* UOIBr [Pc]: r2SCAN+rVV10 in-plane effective electron mass m*e,∥ 3.6 m₀, density-of-states mass of conduction electrons 4.4 m₀, NC (300 K) 2.3e+20 cm⁻³, energy separation to the next conduction band of the same spin 0.08 eV, energy of the opposite-spin conduction band minimum above the CBM 0.85 eV, hole effective mass 15 m₀